PBEsol run on Sn₄Au₄La₂SrBa (space group C2/m) finished: average bond length from Ba to its 14 closest atoms = 3.698 Å, average bond length from Sr to its 14 closest atoms = 3.685 Å